Simulation summary

With SevenNet-l3i5 (machine-learned potential), we obtain for tetragonal Cd2HgTe3 (I4/mmm, no. 139) an enthalpy of formation of -0.20 eV per atom.

With HSE06, we obtain for SrGeH6 (Fm-3m) an enthalpy of formation of 0.07 eV per atom.